Computed values

When alpha-WO3 (P4/nmm) is calculated with AM05, the calculated E_gap is 0.55 eV. In experiments on WO3 (phase not stated), the band gap is 2.8 eV (indirect, approximate).
When Mo4SSe7 (Pm) (+2.4% [100] uniaxial strain) is calculated with PBE+D3(BJ), the mean atomic volume is 19.7 Å³/atom.